Y2Te in Pnma by r²SCAN+rVV10 => electrons per atom (filled shells, Y 4d) 2.2, band centre from the Fermi level (filled shells, Y 4d) -1.70 eV, electrons per atom (filled shells, Te 5s) 1.6, band centre from the Fermi level (filled shells, Te 5s) -12.58 eV, electrons per atom (filled shells, Te 5p) 4.4, band centre from the Fermi level (filled shells, Te 5p) -4.36 eV
Sn7Ti3O20 in Cmmm by r²SCAN => electrons per atom (filled shells, O 2p) 5.0, band centre from the valence band top (filled shells, O 2p) -2.59 eV
Ga2Pd4NiMg in P4/mmm by r²SCAN => electrons per atom (filled shells, Ni 3d) 8.9, band centre from the Fermi level (filled shells, Ni 3d) -1.10 eV, electrons per atom (filled shells, Pd 4d) 9.4, band centre from the Fermi level (filled shells, Pd 4d) -3.55 eV, electrons per atom (filled shells, Ga 4s) 1.3, band centre from the Fermi level (filled shells, Ga 4s) -7.16 eV
Ga2PtRhSr in P4/nmm by r²SCAN => electrons per atom (filled shells, Ga 4p) 2.2, band centre from the Fermi level (filled shells, Ga 4p) -3.09 eV
MgSeO4 in Cmce by r²SCAN => electrons per atom (filled shells, Se 4p) 1.4, band centre from the valence band top (filled shells, Se 4p) -5.51 eV, electrons per atom (filled shells, O 2p) 5.0, band centre from the valence band top (filled shells, O 2p) -2.33 eV
MgBaF4 in Cmc21 by r²SCAN => electrons per atom (filled shells, Ba 5p) 5.9, band centre from the valence band top (filled shells, Ba 5p) -8.16 eV, electrons per atom (filled shells, F 2p) 5.8, band centre from the valence band top (filled shells, F 2p) -1.03 eV
NiLa2Se in Cmcm by r²SCAN+rVV10 => electrons per atom (filled shells, La 5d) 2.2, band centre from the Fermi level (filled shells, La 5d) -2.37 eV, electrons per atom (filled shells, La 4f) 0.2, band centre from the Fermi level (filled shells, La 4f) -1.99 eV, electrons per atom (filled shells, Ni 3d) 8.9, band centre from the Fermi level (filled shells, Ni 3d) -1.66 eV
Ca2Cu2ZrS5 in C2/m by r²SCAN => electrons per atom (filled shells, Cu 3d) 9.7, band centre from the valence band top (filled shells, Cu 3d) -2.30 eV, electrons per atom (filled shells, Zr 4d) 2.7, electrons per atom (filled shells, S 3p) 5.0, band centre from the valence band top (filled shells, S 3p) -3.52 eV